Compound & Symmetry & System & lab value & Method & Remark & Surface energy σ [J/m2] \\
\hline
InAlPAs(112̄0) & R3m & 8.1 Å thick film & - & PBE & doubtful: it includes the strain energy of another functional's geometry & 0.5 \\
stannic selenide(001) & Fd3̄m & 5.5 Å thick film & - & r²SCAN & doubtful: it includes the strain energy of another functional's geometry & 0.3 \\
Zn2SiO4 & Pbam & (010) surface, 4.7 Å film & - & PBEsol & - & 1.1 \\
Pt & Fm-3m & (110) surface, 12.5 Å film & Pt (Fm-3m): mean surface energy 2.28 J/m² (solid at melting point) & r²SCAN & - & 2.1 \\